With r2SCAN, we obtain for Ni_Ge at the perfect screw dislocation in Ge (space group Fd3̄m) (Burgers vector 1/2⟨110⟩, line along ⟨110⟩, core structure: glide set, reconstructed with a double period, one defect per 16.1 Å of line) a d_min(Ni–X) in bulk, X = any neighboring atom, charge state -1 of 2.30 Å, a q_Löwdin(Ni), bulk, defect charge -1 of 0.66 e and a Hirshfeld magnetic moment of Ni in the bulk in charge state -1 of 1.02 μB.
With r2SCAN, we obtain for atomic Ni incorporated interstitially in silicon-rich a-SiN:H ([H] = 13 at.%) (total cell charge +2, mean over cells of the lowest-energy site) (remark: this method missed its lab check; the glass is a bond-switching model) a dNN of Ni of 1.58 Å.
Calculations on borosilicate glass with 4 B per 15 Si and one extra Ni atom (total cell charge 0, mean over cells of the lowest-energy site) with r2SCAN (remark: this method missed its lab check; the glass is a bond-switching model) yield a dNN of Ni of 1.85 Å.